Calculated properties

- Rb2ZrO3 in Cmcm: r2SCAN+rVV10 density-of-states mass of the electrons 0.47 mₑ, electron mass in the lightest direction 0.46 mₑ, electron mass in the heaviest direction 0.49 mₑ, electrons' distance to the next band at their edge 1.04 eV, density-of-states mass of the holes 3.44 mₑ, hole mass in the lightest direction 1.16 mₑ